Simulation summary

SiO adsorbed on the Ir(211) surface by detailed balance with unit sticking on rev-vdW-DF2 (remark: this method missed its lab check on binding energies) → log10 of the desorption rate constant in s⁻¹ (200 °C) -24.8, log10 of the desorption rate constant in s⁻¹ (300 °C) -17.6, log10 of the desorption rate constant in s⁻¹ (400 °C) -12.5
SrTiO3 crystallized in a perovskite lattice, (110) film at +0.5% biaxial strain, space group Cc, pseudocubic axes a ≤ b by DFT (LDA) (remark: not checked against measurements; functionals disagree on how polar it is; the cell is polar, so this may be a frozen ferroelectric's response; its symmetry isn't settled; omits the quantum motion that keeps real SrTiO3 non-polar) → ionic polarization from formal charges 1.7 μC/cm²
reaction cyclo[C(CH2CH3)CH2CHCHCHCH]* → PhEt* + H* on Mo(110), PhEt: ethylbenzene by r²SCAN+rVV10//rev-vdW-DF2 (remark: not checked against measurements) → reaction energy (each species adsorbed separately) -1.00 eV
Ga2O3 with an amorphous structure, O atom (bonded to 3 Ga at 1.86 to 1.96 Å) (the lower in coupling of 2 such), defect-free, melt-quenched sample 3 by DFT-r2SCAN (remark: such values missed their lab check; a learned potential made the glass) → quadrupole coupling C_Q of ¹⁷O 4.93 MHz, field-gradient asymmetry η 0.44
gaseous CH2=C=O⁻, doublet, anion of: ketene by ωB97X-D3(BJ) (remark: the ion is at best metastable) → Hirshfeld charge on the CH2 group -0.42 e, Hirshfeld charge on the C atom that bears no H -0.18 e, Hirshfeld charge on the O atom -0.40 e, Hirshfeld spin population on the CH2 group 0.15, Hirshfeld spin population on the C atom that bears no H 0.56, Hirshfeld spin population on the O atom 0.29
4H-silicon carbide, Sc_Si–C_i, 4H polytype, charge +1, Cs symmetry, atom: the defect's C, with 1 C, 1 Si and 1 Sc as neighbours by DFT-r2SCAN → single-atom (Einstein) wavenumber (stiffest axis, with all other atoms held) 1280 cm-1, single-atom (Einstein) wavenumber (middle axis, with all other atoms held) 596 cm-1, single-atom (Einstein) wavenumber (softest axis, with all other atoms held) 372 cm-1
H-terminated Si(100)-(2×1) (one H per dimer atom) after addition of 0.8 HF per nm², recoil ejection of F from the surface, outermost F atom with 1 F-Si bond to the surface, recoil along the outward surface normal, 1.18 nm² cell, 0 K by r²SCAN molecular dynamics (remark: this method missed its lab check on differences between elements' cohesive energies) → threshold recoil energy 7.21 eV, ratio of the threshold recoil energy to the frozen-atom removal energy 1.21
the gas-phase reaction TaCl4(Me-amd) → TaCl3(Me-amd) + Cl, Me-amd: N,N'-dimethylacetamidinato by ωB97M-V//PBE0-D3(BJ) → bond dissociation enthalpy at 298 K 367.0 kJ/mol, Gibbs energy of reaction at 298 K and 1 bar 326 kJ/mol, Gibbs energy of reaction at 500 K and 1 bar 297 kJ/mol, Gibbs energy of reaction at 700 K and 1 bar 267 kJ/mol